Computed values

[GGA-PBEsol] LiYS2 (I41/amd), (001) surface, 11.0 Å film: E_surf = 0.53 J/m^2
[r²SCAN] W₂Ga₂Al₇ (C2/m): mean atomic volume = 16.0 Å³/atom
[B3PW91] galena (PbS) (Fm3̄m), Ir-for-Pb substitution (IrPb), 6.25% Ir (remark: doubtful): net spin magnetic moment per cell = 0.477 μB, highest spin magnetic moment among all atomic sites = 0.167 μB
[DFT-LDA] ordered WSe₁.₅Te₀.₅, S-for-Se substitution (SSe) (site 1 of 3) in a sheet, 8.33% S (remark: doubtful): ionisation energy = 5.32 eV